Calculated properties

crystal & space group & functional & result \\
\hline
LaPtGa2Ge & I4mm & r²SCAN & mean Bader basin volume (La) 22.1 Å³; mean Bader basin volume (Pt) 25.1 Å³; mean Bader basin volume (Ga) 16.1 Å³; mean Bader basin volume (Ge) 21.3 Å³ \\
C14H16N2OPd & P-1 & HSE06 & calculated least direct gap 2.94 eV; calculated band gap with spin-orbit coupling 2.88 eV \\
Na2Ni(SeO4)2 & P-1 & r2SCAN+U & electron mass (at 9° from [11−1]) 0.61 m_e; electron mass (at 16° from [1−10]) 0.72 m_e; electron mass (at 11° from [101]) 0.81 m_e \\
Na2BaNpBr8 & P2/m & r2SCAN+rVV10 & hole mass (at 9° from [101]) 0.51 m_e; hole mass (at 7° from [10−1]) 6.8 m_e \\